Computed values

crystal	space group	case	method	result
ZrTiWN<sub>3</sub>	P3m1	-	DFT (PBE)	density of states within about 0.2 eV of the Fermi level 0.446 states/eV per atom
CuAu-type LiBi	-	at 4 GPa	PBE+D3	lowest optical phonon at the zone centre (negative if imaginary) 245.7 cm⁻¹
GeSi<sub>3</sub>O<sub>8</sub>	Cmmm	+1.6% biaxial strain in the (001) plane	DFT (PBE)	calculated band gap 3.72 eV
HfAl	P4/mmm	-	DFT (PBE)	density of states within about 0.2 eV of the Fermi level 0.738 states/eV per atom; mean Fermi velocity 5.140 10⁵ m/s; shear modulus (Hill average) 62.38 GPa; Young's modulus (Hill average) 157.7 GPa; elastic constant C11 185.7 GPa; elastic constant C12 74.35 GPa